Calculated properties

bixbyite In2O3 (Ia-3), Mo on In's site next to Si on In's site, charge +2, spin 1, on the In site with 6 O at a mean 2.19 Å and the In site with 6 O at a mean 2.19 Å, about C1 symmetry, nucleus: In with 6 O at 2.13 to 2.29 Å, 3.34 Å from the atom with the most spin by PBEsol on HSE06 geometries (remark: the isotropic part lacks core polarization) => indium-115 isotropic HFC constant 236 MHz, b(¹¹⁵In) (A∥ = a + 2b) 2.76 MHz
IGZO (P2/m, no. 10), W_Ga defect, Ga and Zn ordered in rows, charge +2, spin 1/2, about Cs symmetry, nucleus: In with 6 O at 2.12 to 2.29 Å, 3.69 Å from the atom with the most spin, mean of 2 alike by DD-PBE0 on HSE06 geometries (remark: sensitive to the k-mesh; the isotropic part lacks core polarization) => indium-115 isotropic HFC constant 36.6 MHz, b(¹¹⁵In) (A∥ = a + 2b) 1.53 MHz